DFT results

With RPA@r²SCAN, we obtain for Cs₂TeO₄ in #139 a formation energy of -1.51 eV per atom.
With DFT-r2SCAN, we obtain for CdIn₂SiO₆ in #146 (using the ZnIn₂SiO₆ cell parameters) a mean distance to the nearest neighbour of 1.874 Å and a mean distance from the Cd site to its 3 nearest neighbours of 2.118 Å.
With SevenNet-l3i5 (machine-learned potential), we obtain for Ni₄N in #221 (remark: without LO-TO splitting) a highest zone-center phonon of 512 cm⁻¹.
With DFT-r2SCAN, we obtain for SnSi₄O₉ in #5 a static dielectric constant of 14.5.